[DFT (PBEsol)] Sn3S2Te (Immm): theoretical VBM–CBM gap = 0.0 eV
[PBEsol+DMFT] RuNiPt6 (I4/mmm): theoretical VBM–CBM gap = 0.0 eV
[optB88-vdW] B6Bi (R-3m): theoretical VBM–CBM gap = 1.0 eV
[M06-SX] Pb2Te3 (C2/c): theoretical VBM–CBM gap = 0.8 eV
[WC] MnIr2Ge (Fm-3m), using the ZnIr2Ge cell parameters: theoretical VBM–CBM gap = 0.0 eV
[hybrid DFT (HSE06)] Ge2Sn3ZnO6 (P4mm): theoretical VBM–CBM gap = 1.3 eV
[DFT (PBEsol)] rock-salt ScSe: theoretical VBM–CBM gap = 0.0 eV
[hybrid DFT (HSE06)] Rb2AgHoF6 (I4/m), on the lattice of Rb2NaHoF6: theoretical VBM–CBM gap = 4.7 eV